* low-density amorphous InGaZnO4 (5.24 g/cm³), O atom (neighbours Ga at 1.89 Å (which has 3 O), Zn at 1.99 Å (4 O), In at 2.16 Å (6 O), In at 2.39 Å (5 O); 3.27 Å from the defect) at an O vacancy (charge +1; the missing O was bonded to 1 In, 1 Ga and 1 Zn; nearest metals Ga at 1.7 Å, In at 2.2 Å, Zn at 3.0 Å, Zn at 3.4 Å and Zn at 3.8 Å): DFT (r2SCAN) (remark: not checked against measurements; a learned potential made the glass; this form is never the stable one in HSE06) isotropic ¹⁷O hyperfine coupling -29.0 MHz, principal ¹⁷O hyperfine value (smallest in size) -18.1 MHz, principal ¹⁷O hyperfine value (middle in size) -18.2 MHz, principal ¹⁷O hyperfine value (largest in size) -50.7 MHz